Computed values

With r²SCAN+rVV10, we obtain for the ligand transfer F* + SiCl2(CH3)2 → Cl* + SiFCl(CH3)2, which hands Cl to the added Hf atom (originally bonded to 6 F) on HfF4(100) with one added HfF4 unit (1.52 nm² cell) a length of the new Cl-Hf bond in the product of 2.31 Å.
With r²SCAN+rVV10, we obtain for the ligand transfer F* + AlCl3 → Cl* + AlFCl2, which hands Cl to a top Hf atom (originally bonded to 5 F and 3 O) on fluorinated monoclinic HfO2(-111) surface at a F coverage of 18.3 nm⁻² (1.31 nm^2 surface supercell) (remark: other bonds change too; the starting site has a lower form; the surface is metastable, as it has a lower form) a length of the new Cl-Hf bond in the product of 2.35 Å.